Calculated properties

1. diamond-cubic germanium, Pt at a substitutional site, at the measured lattice, charge -1, spin 1/2, about Cs symmetry, nucleus: Ge with 4 Ge at 2.44 to 2.46 Å, 3.87 Å from the atom with the most spin, mean of 2 alike: r2SCAN on HSE06 geometries (remark: sensitive to the k-mesh) spin density integrated over the atom's Voronoi cell 0.022 electrons
2. HfO2 (Pca21), Zr on Hf's site next to a vacancy of O, charge -1, spin 1/2, on the O site with 4 Hf at a mean 2.18 Å, about C1 symmetry, nucleus: Hf with 6 O at 2.08 to 2.20 Å, 3.33 Å from the atom with the most spin: DD-PBE0 on HSE06 geometries (remark: the electron may be partly the host's own) spin density integrated over the atom's Voronoi cell 0.099 electrons
3. 4H-carborundum (P6₃mc), Si-site Be paired with F at an interstitial site, 4H polytype, charge 0, spin 1/2, on the hexagonal site of Si, about Cs symmetry, nucleus: F with 1 C at 1.48 Å and 1 Be at 1.52 Å, part of the defect, 2.29 Å from the atom with the most spin: r2SCAN on HSE06 geometries spin density integrated over the atom's Voronoi cell 0.032 electrons
4. cubic Y2O3 (Ia-3), Hf on Y's site next to interstitial H, charge -1, spin 1/2, on the Y site with 6 O at a mean 2.28 Å, about C1 symmetry, nucleus: Hf with 6 O at 2.06 to 2.14 Å, part of the defect, 3.52 Å from the atom with the most spin: HSE06 hybrid DFT spin density integrated over the atom's Voronoi cell 0.004 electrons, d contribution to the site's PAW-sphere spin magnetisation 0.003 electrons